α-cristobalite SiO2(101) with 4.9 NH2 per nm², etch step (*O)SiF3 + H2O(g) → *OH + SiF3(OH)(g) (H2O breaking the last Si-O back bond; once the site has reacted with 2 HF), 1.63 nm² cell by r2SCAN+rVV10 (remark: the surface is metastable, as it has a lower form) => ΔZPE‡ (relative to the adsorbed state) -0.14 eV, change in zero-point energy from the separated reactants to the transition state 0.00 eV, zero-point energy correction to the adsorption energy prior to reaction 0.14 eV, ZPE(separated products) − ZPE(separated reactants) 0.04 eV